When the (101) surface of Ta2Ru (space group P4/mmm) (12.1 Å film) is calculated with MACE-MPA-0 (machine-learned potential), the γ_surf is 2.66 J/m2.